First-principles data

When a surface Hf atom (bonded to 3 O and 3 F, and to O of the adsorbate; 2.7 Å below the adsorbate-free surface's top heavy atom) beside intact adsorbed MoO2Cl2 on amorphous HfO2 with 6.7 F atoms/nm² (adsorbed at a surface density of 0.84 × 10¹⁴ per cm²) is calculated with PBEsol ΔSCF on r²SCAN+rVV10 geometries (remark: its lab check passed, but had no case like this; one small patch, and a learned potential made the glass; the surface is metastable, as it has a lower form; its calibration, in a metal, may not carry over; at best metastable, as a reacted form is lower; less sure for a transition metal in a compound), the Hf 4f7/2 core-level binding energy (CLBE, from the surface's pre-adsorption vacuum level, aligned to one measured peak) is 22.22 eV.